Calculated properties

clean W(110), surface W atom (bonded to 10 W, and to Hf of the adsorbate; 0.1 Å below the adsorbate-free surface's top heavy atom) beside intact adsorbed Hf(OMe)4, coverage 0.88 per nm²
functional: r2SCAN on r2SCAN+rVV10 geometries
Q_Bader of W (ground state): -0.34 e
final-state partial charge on W from Bader analysis, including the charge of the core hole: -0.95 e

2H-WS2 (P63/mmc), vacancy of S, 2H polytype, at the measured lattice, charge 0
functional: r2SCAN
remark: the vacancy's electrons may be shared out unevenly
mean Bader charge on 3 W atoms at 2.4 Å from the defect centre: 1.16 e
mean Bader charge on 6 S atoms at 3.1 Å from the defect centre: -0.70 e
Bader charge on a single S atom at 3.2 Å from the defect centre: -0.69 e
mean Bader charge on 3 S atoms at 3.5 Å from the defect centre: -0.68 e
mean Bader charge on 3 W atoms at 3.9 Å from the defect centre: 1.35 e
mean Bader charge on 6 S atoms at 4.4 Å from the defect centre: -0.66 e

2H-tungsten(IV) selenide, molybdenum replacing tungsten, 2H polytype, at the measured lattice, charge 0, atom: W with 6 Se at 2.52 to 2.53 Å, 3.3 Å from the defect
functional: r2SCAN
QTAIM atomic charge of W in the ground state: 1.08 e
change in W Bader charge relative to the perfect crystal: 0.00 e